Computed values

At the BEEF-vdW level, MnAlSn (I4mm) (remark: doubtful) shows a hole effective mass (harmonic mean over directions) of 1.809 mₑ.
At the HLE16 level, Cd4S3Te (P3m1) shows a hole effective mass (harmonic mean over directions) of 0.489 mₑ.